Compound; Symmetry; Case; Theory; Remark; Result
Ba3FeNb2O9; P-3m1, trigonal; neutral O-site vacancy; r2SCAN meta-GGA; -; net magnetic moment of the vacancy supercell relative to the pristine supercell -2 Bohr magnetons
(102) BeAl2SiN4 surface; I-42m, tetragonal; -; r2SCAN meta-GGA; -; γ_surf 2.59 J/m^2
NdHf4N6; Cmcm, orthorhombic; -; r2SCAN meta-GGA; -; E_form -1.92 eV/atom
Hf2PSe2; R-3m; (0001) surface; optB86b-vdW; -; γ_surf 0.20 J/m^2
Ba4Sn11OsO16; P1, triclinic; -; r2SCAN meta-GGA; the magnetic order is undecided; "largest atom-resolved magnetic moment 0.81 Bohr magnetons; magnetisation μ0M 0.04 T; energy change from FM to the most stable non-FM ordering 0.0 meV per magnetic atom"
Ni21Ga2B6; Fm-3m, cubic; -; r2SCAN meta-GGA; -; "shear elastic modulus 91 GPa; E-modulus 244 GPa"
SmIrIn2; Cmcm, orthorhombic; -; r²SCAN+rVV10; -; "elongation of the crystal's equilibrium form 1; equilibrium morphology flatness 1.11; fraction of the Wulff shape covered by the predominant {hkl} family 32 %; Wulff-averaged surface energy 1.31 J/m^2; energy of formation of a 5 nm nanocrystal -0.447 eV/atom; sphericity (Wulff construction) 0.95"
Ti6Al2C; Fm-3m; -; r2SCAN meta-GGA; -; "elongation of the crystal's equilibrium form 1; equilibrium morphology flatness 1; fraction of the Wulff shape covered by the predominant {hkl} family 60.2 %; Wulff-averaged surface energy 1.91 J/m^2; energy of formation of a 5 nm nanocrystal -0.215 eV/atom; sphericity (Wulff construction) 0.93"
CdZn2Te3; Imm2; -; r2SCAN meta-GGA; -; bulk modulus B0 46 GPa
(10-10) GaHf3N2 surface; P63/mmc, hexagonal; -; DFT (PBEsol); -; γ_surf 1.80 J/m^2
pyrochlore Tm2Ti2O7; -; -; HSE06 hybrid DFT; 4f levels left out; theoretical electronic band gap 4.41 eV
In7GaAs8; P-4m2, tetragonal; -; HSE06+D3; -; E_form -0.30 eV/atom
(0001) Cs2Ag3Bi2 surface; R-3m, rhombohedral; slab: large; RPBE; relaxed again to an a axis 6% longer than its try's; E_ads(H) from RPBE -0.069 eV
Zr2MoN2; P4/nmm, tetragonal; -; r2SCAN meta-GGA; -; E_form -1.56 eV/atom
Tm6WO12; R-3, rhombohedral; -; r²SCAN+rVV10; 4f moments left out; magnetic moment per atom 0.00 μB per atom
(010) Cu2MgSiSe2S2 surface; Pmn21, orthorhombic; -; HSE06, as a correction to r²SCAN+rVV10; -; "HSE06 ionization potential of the most stable surface 5.85 eV; depth of the HSE06 conduction band minimum below the vacuum level 3.09 eV"